First-principles data

formula, symmetry, system, functional, remark, result, experiment
barium aluminum silicide (BaAlSi), "P-6m2, No. 187", -, SCAN, doubtful: it includes the strain energy of another functional's geometry, heat of formation -0.45 eV per atom, -
ordered W0.75Mo0.25S2, "Pmm2, No. 25", "Sb incorporated on the S sublattice (SbS) (site 1 of 4), substituted fraction x = 1/16", PBE+D3(BJ), -, lattice parameter a 3.163 Å; b-axis lattice constant 12.32 Å; lattice constant c 5.478 Å; ⟨d⟩ from the doped site to its 3 NNs 2.768 Å; relative change in mean atomic volume 2.368 %, -
vanadium nitride (VN), "P6_3/mmc, No. 194", "(11-20) slab, 6.9 Å slab", DFT-PBE, -, DOS within ~0.2 eV of E_F 0.697 states/eV per atom, -
intermetallic LaY, "P-6m2, No. 187", -, SevenNet-l3i5 (machine-learned potential), -, K_0 32 GPa, -
Bi4TeS5, -, sheet, PBE+D3(BJ), -, electron band mass 0.14 m_e, -
polar orthorhombic ZrO2, -, -, HSE06@PBE, -, theoretical E_gap 5.83 eV, ZrO2 (phase not stated): band gap 5.8 eV (gate oxide)
ordered Ba0.25Sr0.75ZrO3, "Pm, No. 6", -, DFT-PBE, -, cell volume per atom 14.4 Å³ per atom, -
Pt3Se4Te2, P3m1, -, rev-vdW-DF2, -, cell volume per atom 21.9 Å³ per atom, -
CdSiBi2, "I-42d, No. 122", "(110) slab, 9.2 Å slab", HSEsol, -, theoretical E_gap 0.43 eV, -
CuGaSSe, "Cc, No. 9", "(010) slab, 11.5 Å slab", SevenNet-l3i5 (machine-learned potential), -, surface energy σ 0.37 J/m2, -
InBP2, "R3m, No. 160", "(11-20) slab, 5.4 Å slab", DFT-PBEsol, -, valence band maximum below the vacuum level 4.29 eV, -
alpha-quartz BeF2, P3121, "neutral F vacancy, 27-atom cell, Be-rich", DFT-PBE, -, energy of formation 2.17 eV, -
anatase HfO2, "I4_1/amd, No. 141", "neutral Hf-site vacancy (VHf), 30-atom supercell", DFT-PBEsol, -, theoretical maximum gap around the Fermi energy 3.831 eV; theoretical ε(lowest unoccupied) − ε(highest occupied) 0.261 eV, undoped HfO2 (amorphous): band gap 5.7 eV (electron energy loss spectroscopy)
BiSbSe3, "R3m, No. 160", -, PET-OMat-S+D3(BJ) (machine-learned potential), -, K_0 39 GPa, -
ordered In0.2Ga0.6Al0.2As, "Cm, No. 8", "(010) slab, 4.1 Å slab", HSE06@PBE, -, theoretical E_gap 2.28 eV, -
MnPtSe2S2, -, isolated sheet, DFT-PBE, -, net magnetic moment μ 0.50 μB/atom, -